DFT results

crystal  symmetry  functional  computed energy gap E_g of the lithium-filled host [eV]
NiTeO4  P2_1/c  r²SCAN+U  2.63
NiMgLa2O6  R-3  r²SCAN+U  3.13